Computed values

With rev-vdW-DF2//r²SCAN+rVV10, we obtain for the etch step *PtF4 + *F → PtF5(g) (the Pt is an adatom, and takes F from the terrace) on Pt(111) with 3.7×10¹⁴ cm⁻² F adsorbed on the terrace (1.07 nm^2 surface supercell) (remark: not checked against measurements; its electronic state is in doubt; other bonds change too; the open-shell product is less sure) an overall activation energy with desorption included, taken as the largest climb from any state to a later one of 3.48 eV.